Calculated properties

formula	space group	case	functional	remark	result
Ag4Al5	I4/mmm	(100) surface, 8.6 Å film	EAM (force field)	-	surface energy 1.11 J/m²
MnFeSi2	P21	-	HSE06	-	density of states within about 0.4 eV of the Fermi level 0.252 states/eV per atom; spin polarisation near the Fermi level -14.28 %; largest spin moment on one atom 2.782 μB
MgZrN2(101) surface	I41/amd, No. 141	4.0 Å slab	HSE06	doubtful	ionization potential 4.75 eV
La2PbSnO6	R3, No. 146	neutral tin vacancy, periodic cell with 40 atoms	PBEsol	-	computed widest gap near the Fermi level 0.883 eV; computed gap between filled and empty levels 0.883 eV